La2Pt2Ag intermetallic (space group P4/mbm, tetragonal) | DFT (r2SCAN) | bulk resistivity times mean free path along the axis where the product is largest 22.6 ×10⁻¹⁶ Ω m²